Calculated properties

Within LAK, K$_{2}$Te$_{3}$ (space group Pnma, #62) is found to have a theoretical E$_{g}$,dir − E$_{g}$ (LAK) of 0.25 eV.

KMnCrTe2 (space group P42/mmc) was studied in LAK, where its theoretical E$_{g}$,dir − E$_{g}$ (LAK) equals 0.02 eV.

Zn$_{3}$Sn$_{3}$As$_{2}$P$_{4}$ (space group Cm, #8) was studied in LAK, where its theoretical E$_{g}$,dir − E$_{g}$ (LAK) equals 0.00 eV.

Within LAK, Zr$_{3}$Pt$_{3}$Sb$_{4}$ (space group I$\bar{4}$3d, #220) is found to have a theoretical E$_{g}$,dir − E$_{g}$ (LAK) of 0.26 eV.